P21/m Zn3Mo2O9(10-2) on C2/c Ta2O5(111) by r2SCAN+rVV10 with HSE06 band edges => valence offset (film less substrate) 0.27 eV, conduction offset (film less substrate) -0.01 eV
substitutional Er on the Ti site at the C49-TiSi2(010)/Si0.5Ge0.5(001) interface, sheet concentration of 1.62×10¹⁴ atoms/cm² by r²SCAN (remark: an idealized interface; this method failed its lab check) => energy relative to the main interface site (as an interstitial, in the interior of Si0.5Ge0.5) 4.04 eV, energy relative to the main interface site (in place of Ti, in the second atomic layer of C49-TiSi2) 0.00 eV, energy relative to the main interface site (in place of Ti, in the interior of C49-TiSi2) 1.23 eV
Mn3Ga (001) [I4/mmm]/InGaP2 (100) [P-4m2] [zincblende (110)] interface by r2SCAN+rVV10 with HSE06 band edges (remark: this method failed a lab check: a barrier's change between two metals on one substrate) => electron barrier 0.75 eV, hole barrier 1.03 eV
PtSn2 (111) [Fm-3m] on a Cu2WS4 (001) [I-42m] substrate by r2SCAN+rVV10 (remark: this method failed a lab check: work of separation) => work of separation 0.35 J/m²
PtGe2/InGaAs2 (110) stack by r²SCAN => interface energy 0.51 J/m²
crystalline AlV on amorphous HfSiO4 with 2 O/nm² between them by r2SCAN with HSE06 band edges (remark: a learned potential made the glass; doubtful) => hole barrier 4.606 eV
Mg(0001) on VC(001) (rock salt structure) by r2SCAN+rVV10 => work of separation 1.97 J/m², work of adhesion (at most twice the metal's surface energy) 1.33 J/m², contact angle 0 degrees, spacing 2.11 Å
O substituting for N at the In0.25Ga0.75N/GaN(0001) heterointerface, sheet concentration of 2.85×10¹⁴ atoms/cm² by r²SCAN => segregation energy (from the interior of GaN) -0.49 eV, segregation energy (from the interior of In0.25Ga0.75N) 0.01 eV, partition energy (inside In0.25Ga0.75N less inside GaN) -0.50 eV
MgF2 (101) [P4_2/mnm] on a MoO2 (100) [P4_2/mnm] substrate by r2SCAN+rVV10 (remark: this method missed its lab check) => static permittivity of the film's bulk crystal along the normal 4.72, electronic permittivity of the film's bulk crystal along the normal 1.98
KTaO3–NaNbO3 heterointerface on a (001) NaNbO3 substrate by a dielectric-dependent hybrid + spin-orbit coupling (remark: this method failed a lab check: barrier for electrons) => electron barrier from the first layer into the second -0.280 eV
Si–Ge0.75Si0.25 heterointerface on a (001) Ge0.75Si0.25 substrate by HSE06 + spin-orbit coupling => electron barrier from the first layer into the second 0.693 eV, hole barrier from the first layer into the second -0.396 eV, calculated first layer's gap 0.627 eV, calculated second layer's gap 0.925 eV
HfPd3 on GaN(0001) by r²SCAN => interface energy 1.60 J/m²
W2C (101)–Cu (111) interface by r2SCAN+rVV10 => work of separation 3.44 J/m², work of adhesion (at most twice the metal's surface energy) 3.44 J/m², spacing 1.76 Å
ZrO2 with a crystalline NbVC2 overlayer, with 7 interfacial O atoms per nm² by r2SCAN with HSE06 band edges (remark: a learned potential made the glass; doubtful) => hole barrier 3.936 eV
Ag2F (10-10) [P-3m1] on an InGaZnO4 (11-20) [R3m] substrate by r2SCAN+rVV10 (remark: this method failed a lab check: work of separation) => work of separation 1.31 J/m²
SrHg (110) [Pm-3m] on an AlAs (110) [F-43m] substrate by r2SCAN+rVV10 (remark: this method failed a lab check: work of separation) => work of separation 1.43 J/m²